Computed values

Sc-doped, O-deficient anatase TiO2 (2 Sc_Ti + 1 V_O in 12 f.u.), lowest-energy config. found, stress σ = 0, s.g. P1 / LDA (remark: not checked against measurements) / calculated band gap 2.72 eV